First-principles data

formula, space group, theory, bulk modulus B_0 [GPa]
ordered Ge0.2Si0.8C, I-4m2, GGA-PBEsol, 215